Computed values

At the r²SCAN+rVV10 level, GaN(0001) with 75% of the surface Ga atoms terminated by OH and 25% by H2O, after replacement of 2.9 OH/nm² with Br (surface unit cell of 1.05 nm²) (remark: a rebuilt layer, which a real surface needn't reach; the polar slab has an unscreened field; the starting surface has a lower form) shows a mean Bader charge before the modification, lifted surface Ga bonded to 1 Br of the added atoms of 1.74 e and an average Bader charge after modification on lifted surface Ga bonded to 1 added Br of 1.82 e.
At the HSE06 hybrid DFT level, Ca on C's site in 3C-SiC (F-43m) (with the pure elements as reservoirs) (remark: not checked against measurements) shows a formation energy (E_F = E_g/2) of 9.01 eV, an energetically most favorable charge state, Fermi level halfway between VBM and CBM of 2 e, a defect formation energy at the valence band maximum (q = +4) of 5.37 eV, a defect formation energy at the valence band maximum (q = +3) of 5.78 eV, a defect formation energy at the valence band maximum (q = +2) of 6.78 eV and a defect formation energy at the valence band maximum (q = +1) of 8.31 eV.
At the r²SCAN + Landauer transport level, the fcc Al(111)/CsCl-type RuAl(110) interface (bottom-up, matched 13:7 in-plane cells, ≤ 1.2% lattice strain, aligned close-packed directions) (remark: this method missed its lab check on sharp joins of pure metals; an idealized interface; it has moments that may be an artifact) shows a RA product of 1.35 fΩ m², a mean electron reflectivity seen from the lower Al of 65.6 %, a mean reflection probability, electrons incident from upper RuAl of 64.6 % and a ballistic Landauer conductance per unit area of 0.4828 ×10¹⁵ S/m².
At the one-shot HSE06 on r²SCAN+rVV10 orbitals and geometries level, a substrate-free HfO2 film with a thickness of 6 cation layers, cut parallel to the (010) plane of the polar Pca21 crystal (polar along c, each face carrying 2 NH3 per 26 Å² surface cell) (remark: this method missed its lab check; sensitive to the arrangement of H; the k-mesh can miss a band edge) shows a mean bulk-based ionization potential (IP) of the top and bottom surfaces of 6.05 eV.